When [Ga(C$_7$H$_4$O$_3$)(H$_2$O)$_4$]+ in water (octahedral, singlet, ligand bound by 1 carboxyl O and 1 phenolic O; ligand, in any protonation state: salicylate) is calculated with ωB97M-V/SMD//B3LYP-D4 with no outer waters, the net atomic charge of gallium from intrinsic atomic orbitals is 1.35 e, the intrinsic atomic orbital charge on the salicylate ligand is -1.27 e, the average H2O ligand charge (IAO) is 0.23 e and the q$_{IAO}$(most positive H) is 0.451 e.

We ran optB88-vdW//rev-vdW-DF2 on SiH$_3$SiH$_2$* on Ni/Si-terminated NiSi(111) with 1.9 EtCp/nm² (A = 1.54 nm²) (remark: the same calculation in rev-vdW-DF2 missed its lab check on clean surfaces) and found that its E$_f$ (vs. SiH$_4$(g), H$_2$(g)) is -1.11 eV.

When the reaction Ti-O + NH3 → Ti-NH2 + H-O of one molecule with one Ti-O bond in vitreous SrTiO$_3$ (at one 1.98 Å bond picked for a low transition state and for a low product, with the attacked Ti bonded to 5 O, and the leaving O to 3 Ti and 1 Sr at angles of 96°, 107° and 156° to the bond) is calculated with rev-vdW-DF2 on r2SCAN+rVV10 geometries (remark: the same calculation in r2SCAN+rVV10 missed its lab check on reaction energies; a learned potential made the glass; other bonds change too; the search is unsure in glasses with a metal; the attacked bond doesn't fully break), the Δ$_r$E relative to the infinitely separated molecule and glass, negative if exoergic is 0.16 eV.

We ran DD-r2SCAN on a defect pair of nitrogen incorporated on the carbon sublattice and nitrogen incorporated on the carbon sublattice in 4H-carborundum (lowest-energy configuration for each charge state) (remark: not checked against measurements) and found that its relaxation volume ΔV$_{rel}$ of the 0 charge state is -0.8 Å³, its strain derivative of the formation energy in charge state 0 under tensile biaxial strain in the (001) plane is -62 meV/%, its strain derivative of the defect formation energy for uniaxial stress along [100] (tensile strain positive), charge state 0, minimum over defect orientations is -63 meV/% and its rate of change of the formation energy with uniaxial-stress tensile strain along [100], q = 0, highest value over orientations is 52 meV/%.

When gaseous BMe2(NiPr2) (name: (diisopropylamino)dimethylborane) is calculated with binary-encounter-Bethe (BEB) theory on G0W0 levels//ωB97X-D3(BJ) (remark: not checked against measurements), the total electron-impact ionization cross section Q$_{ion}$(70 eV) is 28.5 Å², the total electron-impact ionization cross section Q$_{ion}$(100 eV) is 27.6 Å², the total electron-impact ionization cross section Q$_{ion}$(200 eV) is 21.7 Å², the total electron-impact ionization cross section Q$_{ion}$(500 eV) is 12.6 Å² and the total electron-impact ionization cross section Q$_{ion}$(1000 eV) is 7.61 Å².

When the reaction Si2Cl6(g) → SiCl3* + SiCl3* (dissociative adsorption) at neighbouring atoms of two dimers in one row (bare Si and bare Si) on Si(001)-(2×1) with all other surface sites capped by H (surface supercell of 2.36 nm²) is calculated with r2SCAN+rVV10 (remark: not checked against measurements), the reaction energy ΔE, separated reactants → product is -2.98 eV.

When a free-standing (110) slab, 0.62 nm thick, of cobalt monosilicide (CoSi) (space group P2$_1$3, no. 198) (12 atomic planes, Si termination top and bottom (cut 0.58 Å above the next Co/Si plane), top face with an ordered F layer of 3.7 nm⁻², 300 K, I ∥ [001]) is calculated with r2SCAN (remark: not checked against measurements; magnetic here, unlike the bulk, perhaps spuriously; functionals differ widely on its moments; very sensitive to the Fermi level), the ballistic-limit G/W (chemical potential shift Δμ = -0.2 eV) is 2.00 G₀/nm, the ballistic-limit G/W (chemical potential shift Δμ = -0.1 eV) is 1.44 G₀/nm, the ballistic-limit G/W (chemical potential shift Δμ = +0.1 eV) is 0.803 G₀/nm and the ballistic-limit G/W (chemical potential shift Δμ = +0.2 eV) is 1.56 G₀/nm.

We ran HSE06 on interstitial O near the interfaces of the Si(110)/SiO$_2$/HfO$_2$ stack (SiO$_2$ on the top face of Si(110), in the amorphous SiO$_2$ 0.0 Å from interface 1, 2-fold Si-coordinated at charge +2, 2-fold at charge 0) (remark: one site in one model; one charge is only metastable; its rebonding leaves an atom further out short of a bond; a charge may be bound only by the small cell; this method missed its lab check) and found that its defect level (+2/0) above E$_V$ of silicon is -0.66 eV, its energy from the +2/0 defect level up to the conduction band minimum of silicon is 1.78 eV, its thermodynamic transition level ε(+2/0) relative to the valence band maximum of amorphous SiO$_2$ is 2.88 eV, its separation between the amorphous SiO$_2$ conduction-band edge and the +2/0 trap level, E$_C$ − E$_t$ is 4.59 eV, its thermodynamic transition level ε(+2/0) relative to the valence band maximum of amorphous HfO$_2$ is 2.20 eV and its separation between the amorphous HfO$_2$ conduction-band edge and the +2/0 trap level, E$_C$ − E$_t$ is 3.36 eV.

We ran HSE06 on interstitial O in beta-Ga2O3 (space group C2/m) (net spin 1 μB at charge -1 and 0 μB at charge -2, in a metastable form at charge -2) (remark: one charge is never the lowest (negative U); such values missed their lab check) and found that its Franck–Condon relaxation energy in charge state -1 after a vertical transition from charge state -2 is 1.92 eV, its electron–phonon coupling strength (Huang–Rhys factor) in charge state -1, from the geometry of charge state -2 is 72, its effective harmonic phonon energy of the q = -1 potential energy curve in the -1/-2 configuration coordinate diagram is 24 meV, its Franck–Condon relaxation energy in charge state -2 after a vertical transition from charge state -1 is 2.20 eV, its electron–phonon coupling strength (Huang–Rhys factor) in charge state -2, from the geometry of charge state -1 is 63 and its effective harmonic phonon energy of the q = -2 potential energy curve in the -1/-2 configuration coordinate diagram is 32 meV.

We ran RPBE ΔSCF on r2SCAN+rVV10 geometries on a C atom (in a molecule with no bond to the surface; bonded to 3 H and N; one of 2 alike) of intact adsorbed SiMe3(NMe2) on Ru(0001) surface with a monolayer of hydrogen adsorbed at fcc hollow sites (0.99 nm⁻² coverage) (remark: not checked against measurements) and found that its core-level C 1s binding-energy shift (relative to C bonded to 3 H and N in gaseous SiMe3(NMe2), after adding the adsorbate-free surface's work function) is -1.17 eV.

We ran r2SCAN on hydrogen interstitial close to the amorphous La$_2$O$_3$/amorphous SiO$_2$ interface (in a-La$_2$O$_3$ 3.0 Å from interface 2, nearest neighbours 1 La + 1 O when q = +1, 3 La when q = -1, E$_F$ set at the a-La$_2$O$_3$ valence-band edge, reference H$_2$ molecules) (remark: one site in one model; the H stays a proton, with its electrons on the stack's own atoms; not converged with the cell's size; not checked against measurements) and found that its defect formation energy in charge state 0 is 1.52 eV.

When the band of the C-C stretch of CH bonded to two C and Rh (mixed with the bend of CH bonded to two C and Rh; the higher in wavenumber of 2 such; 2 modes per cell) at the reacting site before the step C5H5* + H* → CpH (earlier: CpH dissociates at a bond to H) on clean (111) surface of rhodium (simulation cell of 1.0 nm²) is calculated with PBEsol (remark: not checked against measurements), the integrated IR absorption intensity per cell, polarised along the surface normal is 0.0 km/mol.

We ran r2SCAN+rVV10 on an unsupported 6-cation-layer Hf$_{0.5}$Zr$_{0.5}$O$_2$ (101) slab cleaved from the tetragonal P42/nmc phase (indexed on a 3.6 × 3.6 × 5.2 Å cell, Hf and Zr in alternate planes, with 2 H2O taken up on each face, doped with 2 Y for Hf and 1 O vacancy per 45 Å² cell, dopants in the second cation layer at the face with the higher vacuum level before doping) (remark: not checked against measurements) and found that its doping reaction energy (reactant: bixbyite Y$_2$O$_3$, by-product: monoclinic HfO$_2$) is -0.354 eV per Y.

We ran HSE06 on r2SCAN+rVV10 geometries on Pca2₁ HfO$_2$ with 6.25% La on cation sites, compensated by vacancies on 1.56% of O sites ((111) epitaxial film, biaxial strain of +3%, alloy modelled by one Hf$_{30}$La$_2$O$_{63}$ SQS, spatially uniform switching by oxygen transit through the metal planes, via Pbcm) and found that its calculated electronic band gap (at the transition state) is 5.1 eV.

We ran rev-vdW-DF2 on an ordered monolayer of the carboxylic acid C19H38O2 (R-COOH → RCOO* + ½ H2, R = octadecyl) on (111) face of bare platinum (coverage 4.28 molecules nm⁻², 2 per surface cell) (remark: not checked against measurements) and found that its energy change per molecule on reaction of the gas with the uncoated surface (negative if energy is released) is -1.72 eV, its reaction energy per unit area relative to the uncoated surface and gas-phase molecules (negative = favorable) is -7.4 eV/nm² and its bare-substrate work function is 5.98 eV.

We ran r2SCAN on an O vacancy with extra H near the As-terminated In$_{0.5}$Ga$_{0.5}$As(001)/Al$_2$O$_3$ interface (depth 5.2 Å into a-Al$_2$O$_3$ above interface 1, the upper In$_{0.5}$Ga$_{0.5}$As(001) face with As termination) (remark: one site in one model; a lower structure may be missing; not checked against measurements) and found that its E$_{pass}$ (vs. H$_2$ molecules, E$_F$ at In$_{0.5}$Ga$_{0.5}$As midgap, exothermic if negative) is -0.56 eV.